DFT results

| crystal | symmetry | system | functional | remark | result |
|---|---|---|---|---|---|
| Al at the coincidence interface of Ir(111) with N-terminated TiN(111) | - | substituting on the most compressed Ir site, one solute atom per 1.02 nm², matched at 16:13 surface cells, rotated by 13.9°, TiN strained by 0.8% and 0.8% | r2SCAN | not checked against measurements; an idealized interface, with no sites tried inside the TiN | segregation energy relative to a substitutional site in bulk Ir (negative = favorable segregation) -0.38 eV |
| amorphous TiO2 surface with 4.1 OH groups per nm² after bis(ethylcyclopentadienyl)ruthenium reacts with O-H* to form O-Ru(EtCp)* and release ethylcyclopentadiene | - | reaction Ru(EtCp)* + H2 → RuH* + EtCpH, 1.46 nm² cell, gas at 10 Pa | transition-state theory on optB88-vdW//r2SCAN+rVV10 | not checked against measurements; a lower path may exist; includes a rearrangement of the surface; one patch of a glass that a learned potential made; the adsorbed molecule has a nearly broken bond; the saddle may be that of another motion; with estimated vibrations | decadic logarithm of the rate coefficient in s⁻¹ for reaction out of the adsorbed state at 250 °C -25.0 |
| gas-phase ion-pair formation e⁻ + SiMe2(CF3) → SiMe(CF3)⁻ + CH3⁺ + e⁻ | - | - | ωB97M-V//ωB97X-D3(BJ) | not checked against measurements | minimum energy thermochemically required for the reaction at 0 K 11.08 eV |
| bare m-HfO2(-111) surface | - | ordered monolayer of the phosphonic acid C18H39O3P (R-PO(OH)2 → RPO3H* + H*, R = octadecyl, H* on a surface anion), 4.58 molecules per nm², 2 per cell | optB88-vdW on rev-vdW-DF2 geometries | this kind of calculation missed its lab check; such changes were mostly too negative; a proton has passed between the heads, so the equation gives their average form | coating-induced work function change Δφ from the vacuum level shift under flat-band conditions -1.29 eV |
| bare (110) face of tungsten | - | reaction OctPO3H2 → C8H18O3P* + H* (by C-H scission; OctPO3H2 = octylphosphonic acid), 1.48 nm² cell, gas at 10 Pa | transition-state theory on optB88-vdW//r2SCAN+rVV10 | r2SCAN+rVV10 missed its lab check on sticking probabilities; assumes that the H is carried off; crowded by its periodic images; with estimated vibrations | log10(net TOF / s⁻¹) at 150 °C, without competing reactions 3.8; log10(net TOF / s⁻¹) at 250 °C, without competing reactions 4.2; log10(net TOF / s⁻¹) at 350 °C, without competing reactions 4.2; log10(net TOF / s⁻¹) at 450 °C, without competing reactions 4.1 |
| Si–N bond cleavage by aqueous OH⁻ in the silicon nitride cluster model Si(NH2)F2-N(SiH3)2 | - | 3 further explicit waters, etchant at 1 mol/L, associative path | ωB97M-V/C-PCM//B3LYP-D4 | this method missed its lab check | ΔG of the reactant complex vs. separated reactants (25 °C) 33.5 kJ mol⁻¹; Gibbs free energy of the first transition state (Si-O bond formation and H transfer) relative to the separated reactants at 25 °C 47.7 kJ mol⁻¹; ΔG for forming the first intermediate, an adduct, from the separate reactants at 25 °C -55.0 kJ mol⁻¹; relative Gibbs energy of TS2 (2 H transfers, 25 °C, separated reactants = 0) -6.8 kJ mol⁻¹; Gibbs free energy of the second intermediate (adduct) relative to the separated reactants at 25 °C -16.7 kJ mol⁻¹; Gibbs free energy of TS3 (Si–O bond formation with H transfer) relative to the separated reactants at 25 °C 9.7 kJ mol⁻¹ |
| cubic Mg4P6Rh7 | No. 229 | r2SCAN structure | r2SCAN + Boltzmann transport with a constant relaxation time | this method missed its lab check on Hall coefficients for a constant mean free path | ordinary R_H at 295 K (low-field limit, negative if electron-like) 12.2 ×10⁻¹⁰ m³/C |
| zinc blende GaN with Dy on 8.33% of the cation sites | - | stress-free, one quasi-random Ga44Dy4N48 cell | PBEsol | not checked against measurements | energy relative to the wurtzite phase 21.6 meV per formula unit |
| cubic O3SrTi | No. 221 | point defect S_O | r2SCAN with HSE06 band edges | the host's gap is unsure | (+4/0) defect level above the top of the valence band 1.48 eV; (+4/0) defect level below the bottom of the conduction band 1.85 eV |
| gaseous GaH(SiMe3) | - | name: hydrido(trimethylsilyl)gallium | ωB97M-V//ωB97X-D3(BJ) | not checked against measurements | first adiabatic ionization energy 5.80 eV |
| phosphosilicate glass (P/Si molar ratio 0.125, simulated as Si32P4O74) | - | reaction Si-O + HBr → Si-Br + H-O of one molecule with one Si-O bond, at one 1.61 Å bond picked as typical, with the attacked Si bonded to 4 O, and the leaving O to 2 Si at an angle of 158° to the bond | rev-vdW-DF2 on r2SCAN+rVV10 geometries | barely checked against measurements; the glass is a bond-switching model; probably about 0.2 eV too low, to judge by coupled cluster on molecules | transition state energy E_TS (referenced to the free gas and pristine glass) 1.84 eV; transition-state energy above the molecule's lowest state beside the bond 1.93 eV |
| an O vacancy near the interface of SiO2 on the polar faces of 4H-SiC | - | 2.5 Å into the amorphous SiO2 from interface 2, the C face, (000-1), of 4H-SiC against SiO2, at a site bonded to 2 Si | HSE06 | one site in one model; this method missed its lab check | isotropic Si-29 hyperfine coupling constant of the atom with the largest spin density, charge state -1 -665.1 MHz |
| fluorinated monoclinic ZrO2(-111), with 18.0 F per nm² | - | top Zr atom (originally bonded to already come out onto the surface, 6.4 Å from its site, and has 6 F) carrying 3 acac (the surface has 3 F fewer), in a rebuilt form of the surface, 1.33 nm² cell | r2SCAN+rVV10 | includes a rearrangement of the surface; the surface has many rebuilt forms, and lower ones may exist; the surface is metastable, as it has a lower form | Bader charge on Zr 2.76 e; total ligand charge by Bader partitioning -1.75 e; displacement of the Zr atom toward the vacuum -0.17 Å; shortest bond length between the Zr atom and the surface 2.13 Å; number of surface bonds retained by the Zr atom 2 |
| F on O's site in amorphous InGaZnO4 of low density (4.75 g/cm³) | - | charge +1, as a fluoride ion, with F bonded to Zn at 2.07 Å, Zn at 2.08 Å, In at 2.13 Å | r2SCAN | a learned potential made the glass | harmonic frequency of the defect's highest localized mode with the host clamped 417 cm-1; Bader charge of that F -0.79 e |
| clean 2×1-reconstructed Si(001) surface | - | band of the bend of SiH bonded to three Si (2 modes per cell) at the reacting site after the step SbH3(g) → SbH2* + H* (at the two atoms of one dimer (bare Si and bare Si)), 2.4 nm² cell | PBEsol | not checked against measurements; the product may have lower forms | out-of-plane IR intensity per cell 0.4 km/mol |
| (111)-oriented CoSi2 with a bare surface ending in the atomic planes Si, Co, Si | - | surface Co atom (bonded to 7 Si, and to Mo of the adsorbate; 0.2 Å below the adsorbate-free surface's top heavy atom) beside reacted MoF6 (split into F4Mo (on Co and Si) and 2 × F (on Si)), coverage 0.91 per nm² | r2SCAN+rVV10 | other products may be lower | d_min(Co–Si) 2.16 Å; length of the longest cobalt–silicon bond 2.70 Å; Co–Mo bond length to the adsorbate 2.23 Å |